{"formula": "aqueous cleavage of the Si-O bond of SiF3-OB(OH)3⁻ (a cluster model of borosilicate glass) by water (helped by H3PO4)", "case": "explicit solvation by 3 further H2O, 1 mol dm⁻³ etchant, by an associative mechanism", "xc": "LC-ωPBE-D3(BJ)/SMD//B3LYP-D4", "remark": "this method missed its lab check", "Gibbs energy of the third intermediate relative to the separated reactants (adduct, 25 °C) [kJ/mol]": -1.1, "Gibbs energy of the fourth transition state relative to the separated reactants (Si-O forms, 25 °C) [kJ/mol]": 24.8, "Gibbs energy of the fourth intermediate relative to the separated reactants (adduct, 25 °C) [kJ/mol]": -3.4, "Gibbs energy of the fifth transition state relative to the separated reactants (Si-O breaks, 25 °C) [kJ/mol]": 21.1, "Gibbs energy of the product complex relative to the separated reactants (25 °C) [kJ/mol]": -9.3}
{"formula": "combined attack by HF(aq) and H3O⁺(aq) on the SiON model cluster Si(NH2)2(OH)-OSiH3 with rupture of the Si–O bond", "case": "extra explicit H2O: 3, etchant: 1 mol/L, preassociated, mechanism: associative", "xc": "ωB97M-V/SMD//B3LYP-D4", "remark": "this method missed its lab check", "Gibbs energy of the third intermediate relative to the separated reactants (adduct, 25 °C) [kJ/mol]": -110.9, "Gibbs energy of the fourth intermediate relative to the separated reactants (adduct, 25 °C) [kJ/mol]": -81.8, "Gibbs energy of the fifth intermediate relative to the separated reactants (adduct, 25 °C) [kJ/mol]": -86.6, "Gibbs energy of the sixth transition state relative to the separated reactants (Si-O breaks, 25 °C) [kJ/mol]": -76.3, "Gibbs energy of the product complex relative to the separated reactants (25 °C) [kJ/mol]": -102.9}
{"formula": "rupture of the Si–O bond of Si(OSiH3)(OH)2-OSiH3 (a molecular model of SiO2) by F⁻-assisted water attack in aqueous medium", "case": "explicit solvation by 3 further H2O, 1 mol dm⁻³ etchant, by an associative mechanism", "xc": "ωB97M-V/SMD//B3LYP-D4", "remark": "this method missed its lab check", "Gibbs energy of the third intermediate relative to the separated reactants (adduct, 25 °C) [kJ/mol]": 65.0, "Gibbs energy of the fourth transition state relative to the separated reactants (Si-O breaks, 25 °C) [kJ/mol]": 68.7, "Gibbs energy of the product complex relative to the separated reactants (25 °C) [kJ/mol]": 20.3}
{"formula": "Si–O bond cleavage in SiF3-OSi(OH)3 (a cluster model of SiO2) by HF together with H3O⁺ in aqueous solution", "case": "extra explicit H2O: 3, etchant: 1 mol/L, preassociated, mechanism: associative", "xc": "ωB97M-V/SMD//B3LYP-D4", "remark": "this method missed its lab check", "Gibbs energy of the third intermediate relative to the separated reactants (adduct, 25 °C) [kJ/mol]": 16.1, "Gibbs energy of the fourth transition state relative to the separated reactants (Si-O breaks, 25 °C) [kJ/mol]": 37.0, "Gibbs energy of the product complex relative to the separated reactants (25 °C) [kJ/mol]": 24.4}
{"formula": "H3PO4 attack on a ZrF3-OZr(OH)3 cluster representing ZrO2 with Zr–O bond rupture in aqueous medium", "case": "explicit solvation by 3 further H2O, 1 mol dm⁻³ etchant, mechanism in which the metal first coordinates the new ligand", "xc": "r2SCAN-D4/SMD//B3LYP-D4", "remark": "this method missed its lab check; includes the metal's uptake of water; the metal may hold too few waters; forms with a further bridge, which can be much lower, were left out", "Gibbs energy of the third intermediate relative to the separated reactants (with the bond whole and a new group other than water on the metal, 25 °C) [kJ/mol]": -137.2, "Gibbs energy of the fourth transition state relative to the separated reactants (Zr-O breaks, 25 °C) [kJ/mol]": -78.8, "Gibbs energy of the product complex relative to the separated reactants (25 °C) [kJ/mol]": -89.3}
{"formula": "aqueous cleavage of the Si-N bond of Si(NH2)3-N(SiH3)2 (a cluster model of silicon nitride) by water (helped by NH4⁺)", "case": "explicit solvation by 3 further H2O, 1 mol dm⁻³ etchant, by an associative mechanism", "xc": "LC-ωPBE-D3(BJ)/SMD//B3LYP-D4", "remark": "this method missed its lab check", "Gibbs energy of the third intermediate relative to the separated reactants (adduct, 25 °C) [kJ/mol]": 5.6, "Gibbs energy of the fourth transition state relative to the separated reactants (2 H transfers, 25 °C) [kJ/mol]": 11.8, "Gibbs energy of the fourth intermediate relative to the separated reactants (adduct, 25 °C) [kJ/mol]": -57.6, "Gibbs energy of the fifth intermediate relative to the separated reactants (adduct, 25 °C) [kJ/mol]": 15.2, "Gibbs energy of the sixth transition state relative to the separated reactants (H transfer, 25 °C) [kJ/mol]": 19.0, "Gibbs energy of the sixth intermediate relative to the separated reactants (adduct, 25 °C) [kJ/mol]": 11.0}
{"formula": "aqueous-phase acidic hydrolysis of the silicon–nitrogen bond by H3O⁺ in silicon nitride modeled as the Si(NH2)2(OH)-N(SiH3)2 cluster", "case": "explicit solvation by 3 further H2O, 1 mol dm⁻³ etchant, by an associative mechanism", "xc": "ωB97M-V/C-PCM//B3LYP-D4", "remark": "this method missed its lab check", "Gibbs energy of the third intermediate relative to the separated reactants (adduct, 25 °C) [kJ/mol]": -34.9, "Gibbs energy of the fourth transition state relative to the separated reactants (3 H transfers, 25 °C) [kJ/mol]": 19.2, "Gibbs energy of the fourth intermediate relative to the separated reactants (adduct, 25 °C) [kJ/mol]": -49.3, "Gibbs energy of the fifth transition state relative to the separated reactants (Si-N breaks, 25 °C) [kJ/mol]": -38.3, "Gibbs energy of the product complex relative to the separated reactants (25 °C) [kJ/mol]": -98.4}
{"formula": "aqueous cleavage of the Si-O bond of SiF3-OB(OH)3⁻ (a cluster model of borosilicate glass) by F⁻", "case": "explicit solvation by 3 further H2O, 1 mol dm⁻³ etchant, by an associative mechanism", "xc": "ωB97M-V/C-PCM//B3LYP-D4", "remark": "this method missed its lab check; continuum solvation is poor at so high a charge", "Gibbs energy of the third intermediate relative to the separated reactants (adduct, 25 °C) [kJ/mol]": -10.0, "Gibbs energy of the fourth transition state relative to the separated reactants (Si-O breaks, 25 °C) [kJ/mol]": 20.7, "Gibbs energy of the product complex relative to the separated reactants (25 °C) [kJ/mol]": -7.0}
{"formula": "the aqueous cleavage of the Si-O bond of Si(OSiH3)2(NH2)-OSiH3 (a cluster model of silicon oxynitride) by H3PO4", "case": "3 further explicit waters, etchant at 1 mol/L, associative path", "xc": "LC-ωPBE-D3(BJ)/SMD//B3LYP-D4", "remark": "this method missed its lab check", "Gibbs energy of the third intermediate relative to the separated reactants (adduct, 25 °C) [kJ/mol]": 12.9, "Gibbs energy of the fourth intermediate relative to the separated reactants (adduct, 25 °C) [kJ/mol]": 12.4, "Gibbs energy of the fourth transition state relative to the separated reactants (Si-O breaks, 25 °C) [kJ/mol]": 29.1, "Gibbs energy of the product complex relative to the separated reactants (25 °C) [kJ/mol]": -11.2}
{"formula": "H3PO4-induced splitting of the Si–N bond in a water-solvated silicon nitride cluster (Si(NH2)3-N(SiH3)2)", "case": "explicit solvation by 3 further H2O, 1 mol dm⁻³ etchant, by an associative mechanism", "xc": "ωB97M-V/C-PCM//B3LYP-D4", "remark": "this method missed its lab check", "Gibbs energy of the third intermediate relative to the separated reactants (adduct, 25 °C) [kJ/mol]": 0.1, "Gibbs energy of the fourth transition state relative to the separated reactants (Si-O forms and H transfer, 25 °C) [kJ/mol]": 20.2, "Gibbs energy of the fourth intermediate relative to the separated reactants (adduct, 25 °C) [kJ/mol]": -90.1, "Gibbs energy of the fifth transition state relative to the separated reactants (2 H transfers, 25 °C) [kJ/mol]": -12.8, "Gibbs energy of the fifth intermediate relative to the separated reactants (adduct, 25 °C) [kJ/mol]": -19.8, "Gibbs energy of the sixth transition state relative to the separated reactants (Si-N breaks, 25 °C) [kJ/mol]": -12.9}
{"formula": "H3O⁺-assisted cleavage of the Si–N bond of Si(NH2)(OH)2-NH2 (a Si3N4 model cluster) by HF in water", "case": "extra explicit H2O: 3, etchant: 1 mol/L, preassociated, mechanism: associative", "xc": "ωB97M-V/C-PCM//B3LYP-D4", "remark": "this method missed its lab check", "Gibbs energy of the third intermediate relative to the separated reactants (adduct, 25 °C) [kJ/mol]": -115.1, "Gibbs energy of the fourth transition state relative to the separated reactants (Si-O breaks, 25 °C) [kJ/mol]": -104.6, "Gibbs energy of the fourth intermediate relative to the separated reactants (adduct, 25 °C) [kJ/mol]": -123.3, "Gibbs energy of the fifth transition state relative to the separated reactants (Si-N breaks and H transfer, 25 °C) [kJ/mol]": -76.2, "Gibbs energy of the product complex relative to the separated reactants (25 °C) [kJ/mol]": -167.8}
{"formula": "H3O⁺-assisted cleavage of the Si–N bond of SiF3-NHSi(OH)3 (a Si3N4 model cluster) by HF in water", "case": "extra explicit H2O: 3, etchant: 1 mol/L, preassociated, mechanism: associative", "xc": "ωB97M-V/C-PCM//B3LYP-D4", "remark": "this method missed its lab check", "Gibbs energy of the third intermediate relative to the separated reactants (adduct, 25 °C) [kJ/mol]": -17.2, "Gibbs energy of the fourth transition state relative to the separated reactants (Si-N breaks and H transfer, 25 °C) [kJ/mol]": 13.9, "Gibbs energy of the product complex relative to the separated reactants (25 °C) [kJ/mol]": -46.9}
{"formula": "NH3-induced splitting of the Si–N bond in a water-solvated silicon nitride cluster (Si(OH)3-NHSiH3)", "case": "explicit solvation by 3 further H2O, 1 mol dm⁻³ etchant, by an associative mechanism", "xc": "r2SCAN-D4/SMD//B3LYP-D4", "remark": "this method missed its lab check", "Gibbs energy of the third intermediate relative to the separated reactants (adduct, 25 °C) [kJ/mol]": 49.0, "Gibbs energy of the fourth transition state relative to the separated reactants (Si-N breaks, 25 °C) [kJ/mol]": 69.2, "Gibbs energy of the product complex relative to the separated reactants (25 °C) [kJ/mol]": 27.4}
{"formula": "aqueous Si-N scission of SiF3-N(SiH3)2 (SiN cluster model) by 2 HF", "case": "extra explicit H2O: 3, etchant: 1 mol/L, preassociated, mechanism: associative", "xc": "ωB97M-V/SMD//B3LYP-D4", "remark": "this method missed its lab check", "Gibbs energy of the third intermediate relative to the separated reactants (adduct, 25 °C) [kJ/mol]": -25.6, "Gibbs energy of the fourth transition state relative to the separated reactants (Si-N breaks and 2 H transfers, 25 °C) [kJ/mol]": 0.5, "Gibbs energy of the product complex relative to the separated reactants (25 °C) [kJ/mol]": -62.0}
{"formula": "the aqueous cleavage of the Si-O bond of Si(OH)F2-OSiH3 (a cluster model of SiO2) by water (helped by acetic acid)", "case": "3 further explicit waters, etchant at 1 mol/L, associative path", "xc": "LC-ωPBE-D3(BJ)/SMD//B3LYP-D4", "remark": "this method missed its lab check", "Gibbs energy of the third intermediate relative to the separated reactants (adduct, 25 °C) [kJ/mol]": 37.9, "Gibbs energy of the product complex relative to the separated reactants (25 °C) [kJ/mol]": 21.5}
{"formula": "H3PO4-assisted Si(NHSiH3)2(NH2)-NH2 + H2O reaction (aqueous Si–N cleavage, silicon nitride cluster model)", "case": "explicit solvation by 3 further H2O, 1 mol dm⁻³ etchant, by an associative mechanism", "xc": "ωB97M-V/SMD//B3LYP-D4", "remark": "this method missed its lab check", "Gibbs energy of the third intermediate relative to the separated reactants (adduct, 25 °C) [kJ/mol]": -19.8, "Gibbs energy of the fourth transition state relative to the separated reactants (H transfer, 25 °C) [kJ/mol]": -19.6, "Gibbs energy of the fourth intermediate relative to the separated reactants (adduct, 25 °C) [kJ/mol]": -31.1, "Gibbs energy of the fifth transition state relative to the separated reactants (Si-O breaks, 25 °C) [kJ/mol]": -1.6, "Gibbs energy of the fifth intermediate relative to the separated reactants (adduct, 25 °C) [kJ/mol]": -43.7, "Gibbs energy of the sixth transition state relative to the separated reactants (Si-N breaks, 25 °C) [kJ/mol]": -19.9}
{"formula": "the aqueous cleavage of the Hf-O bond of Hf(OH)3-OZr(OH)3 (a cluster model of doped or mixed HfO2) by H3PO4", "case": "3 further explicit waters, etchant at 1 mol/L, a path on which the metal first binds the new group", "xc": "ωB97M-V/SMD//B3LYP-D4", "remark": "this method missed its lab check; includes the metal's uptake of water; the metal may hold too few waters; forms with a further bridge, which can be much lower, were left out", "Gibbs energy of the third intermediate relative to the separated reactants (with the bond whole and a new group other than water on the metal, 25 °C) [kJ/mol]": -144.8, "Gibbs energy of the fourth intermediate relative to the separated reactants (with the bond whole and a new group other than water on the metal, 25 °C) [kJ/mol]": -100.6, "Gibbs energy of the product complex relative to the separated reactants (25 °C) [kJ/mol]": -56.2}
{"formula": "aqueous wet-etch step in which two HF together break the Hf-O bond of the HfO2 model Hf(OH)3-OHf(OH)3", "case": "via initial addition of the incoming ligand to the metal, 1 M etchant as a preformed complex, 3 added explicit waters", "xc": "ωB97M-V/SMD//B3LYP-D4", "remark": "this method missed its lab check; includes the metal's uptake of water; the metal may hold too few waters; forms with a further bridge, which can be much lower, were left out", "Gibbs energy of the third intermediate relative to the separated reactants (with the bond whole and a new group other than water on the metal, 25 °C) [kJ/mol]": -163.0, "Gibbs energy of the fourth transition state relative to the separated reactants (Hf-O breaks, 25 °C) [kJ/mol]": -153.3, "Gibbs energy of the product complex relative to the separated reactants (25 °C) [kJ/mol]": -190.5}
{"formula": "H3PO4-induced splitting of the Si–N bond in a water-solvated silicon nitride cluster (Si(NH2)2F-NHSiH3)", "case": "explicit solvation by 4 further H2O, 1 mol dm⁻³ etchant, by an associative mechanism", "xc": "ωB97M-V/C-PCM//B3LYP-D4", "remark": "this method missed its lab check", "Gibbs energy of the third intermediate relative to the separated reactants (adduct, 25 °C) [kJ/mol]": -49.5, "Gibbs energy of the fourth intermediate relative to the separated reactants (adduct, 25 °C) [kJ/mol]": -59.7, "Gibbs energy of the fifth transition state relative to the separated reactants (2 H transfers, 25 °C) [kJ/mol]": -47.6, "Gibbs energy of the fifth intermediate relative to the separated reactants (adduct, 25 °C) [kJ/mol]": -80.9, "Gibbs energy of the sixth transition state relative to the separated reactants (Si-N breaks, 25 °C) [kJ/mol]": -40.9, "Gibbs energy of the product complex relative to the separated reactants (25 °C) [kJ/mol]": -84.2}
{"formula": "Si–O hydrolysis (cluster: SiF3-OSi(OSiH3)3, model for: SiO2, reagent and solvent: water)", "case": "+3 explicit H2O, pure H2O, associative", "xc": "ωB97M-V/C-PCM//B3LYP-D4", "remark": "this method missed its lab check", "Gibbs energy of the third intermediate relative to the separated reactants (adduct, 25 °C) [kJ/mol]": 26.1, "Gibbs energy of the fourth transition state relative to the separated reactants (Si-O breaks, 25 °C) [kJ/mol]": 35.0, "Gibbs energy of the product complex relative to the separated reactants (25 °C) [kJ/mol]": 42.8}
{"formula": "aqueous cleavage of the Hf-N bond of Hf(NH2)3-NHHf(NH2)3 (a cluster model of a nitrogen-rich nitride of Hf) by H3PO4", "case": "explicit solvation by 3 further H2O, 1 mol dm⁻³ etchant, mechanism in which the metal first coordinates the new ligand", "xc": "PBE0-D3(BJ)/SMD//B3LYP-D4", "remark": "this method missed its lab check; includes the metal's uptake of water; the metal may hold too few waters; forms with a further bridge, which can be much lower, were left out", "Gibbs energy of the third intermediate relative to the separated reactants (with the bond whole and a new group other than water on the metal, 25 °C) [kJ/mol]": -580.2, "Gibbs energy of the fourth transition state relative to the separated reactants (H transfer, 25 °C) [kJ/mol]": -554.0, "Gibbs energy of the fourth intermediate relative to the separated reactants (with the bond whole and a new group other than water on the metal, 25 °C) [kJ/mol]": -558.1, "Gibbs energy of the fifth transition state relative to the separated reactants (Hf-N breaks, 25 °C) [kJ/mol]": -506.7, "Gibbs energy of the product complex relative to the separated reactants (25 °C) [kJ/mol]": -538.8}
{"formula": "the aqueous cleavage of the Si-N bond of Si(NH2)F2-NH2 (a cluster model of silicon nitride) by water (helped by H3PO4)", "case": "3 further explicit waters, etchant at 1 mol/L, associative path", "xc": "LC-ωPBE-D3(BJ)/SMD//B3LYP-D4", "remark": "this method missed its lab check", "Gibbs energy of the third intermediate relative to the separated reactants (adduct, 25 °C) [kJ/mol]": -87.1, "Gibbs energy of the fourth intermediate relative to the separated reactants (adduct, 25 °C) [kJ/mol]": -99.3, "Gibbs energy of the fifth transition state relative to the separated reactants (Si-O breaks, 25 °C) [kJ/mol]": -36.8, "Gibbs energy of the fifth intermediate relative to the separated reactants (adduct, 25 °C) [kJ/mol]": -57.2, "Gibbs energy of the sixth transition state relative to the separated reactants (Si-O forms and H transfer, 25 °C) [kJ/mol]": -35.7, "Gibbs energy of the sixth intermediate relative to the separated reactants (adduct, 25 °C) [kJ/mol]": -90.6}